Computed values

## In3BN2P2 (space group P-4m2)
r²SCAN results
N(E) within ~0.2 eV of EF: 0.097 states/eV per atom

## HfFe₅ (space group F4̄3m, cubic), P = 2.5 GPa
DFT-LDA results
N(E) within ~0.2 eV of EF: 1.317 states/eV per atom
spin polarisation of the electronic states near the Fermi level: -33.96 %
largest single-site spin moment (m_max): 2.555 μ_B

## TiZn2Ge (space group P4/mmm), on the lattice of HfZn2Ge
LDA (VWN) results
N(E) within ~0.2 eV of EF: 0.427 states/eV per atom
avg. Fermi velocity vF: 5.285 10⁵ m/s

## CaBi₂ (space group Cmcm, orthorhombic)
HSE results
N(E) within ~0.2 eV of EF: 0.285 states/eV per atom

## Ti₂Ta₂N₃ (space group I4/mmm, tetragonal)
r²SCAN results
N(E) within ~0.2 eV of EF: 0.475 states/eV per atom

## PtCu₃Ag₂ (space group P3̄m1, trigonal), at the lattice parameters of NiCu₃Ag₂
r2SCAN+rVV10 results
N(E) within ~0.2 eV of EF: 0.299 states/eV per atom

## Pt₄Si₃Ge (space group R3m, rhombohedral)
SCAN results
remark: doubtful
N(E) within ~0.2 eV of EF: 0.173 states/eV per atom

## LaAuZn2Al (space group Imm2)
r²SCAN results
N(E) within ~0.2 eV of EF: 0.543 states/eV per atom
direction-averaged Drude plasma frequency: 4.780 eV
product of resistivity and electron mean free path, averaged over directions: 13.73 10⁻¹⁶ Ω m²

## Nb₃Se₂Te₄ (space group P3m1, trigonal), P = 2 GPa
HSE results
N(E) within ~0.2 eV of EF: 0.799 states/eV per atom

## gallium-III
r2SCAN+SOC results
N(E) within ~0.2 eV of EF: 0.333 states/eV per atom
avg. Fermi velocity vF: 18.22 10⁵ m/s
direction-averaged Drude plasma frequency: 12.99 eV
ab-plane unscreened plasma frequency: 12.68 eV
ħω_p,c: 13.58 eV
product of resistivity and electron mean free path, averaged over directions: 5.448 10⁻¹⁶ Ω m²

## indium(I) iodide (space group Cmme, orthorhombic)
DFT-LDA results
N(E) within ~0.2 eV of EF: 0.723 states/eV per atom
avg. Fermi velocity vF: 3.447 10⁵ m/s

## Mg2YAg3 (space group P4/mmm), on the lattice of Mg2YPd3
GGA-PBEsol results
N(E) within ~0.2 eV of EF: 0.569 states/eV per atom
direction-averaged Drude plasma frequency: 5.822 eV
ab-plane unscreened plasma frequency: 6.231 eV
ħω_p,c: 4.904 eV
product of resistivity and electron mean free path, averaged over directions: 11.38 10⁻¹⁶ Ω m²
resistivity–mean free path product in the basal plane: 10.47 10⁻¹⁶ Ω m²